Simulation summary

We ran r2SCAN meta-GGA on the F 1s photoelectron line of trigonal yttrium oxyfluoride (reference: LiF, in space group 225) and found that its binding energy shift is 1.48 eV, its initial state part of the shift is 2.66 eV and its screening part of the shift is -1.17 eV.
When CoAs$_2$O$_6$ (space group P$\bar{3}$1m) is calculated with PBEsol+U, the electronic permittivity is 4.51, the ionic permittivity is 7.01, the refractive index is 2.12, the birefringence is 0.144, the reflectance below the gap is 0.129 and the electronic polarisability is 11.5 Å³ per formula unit.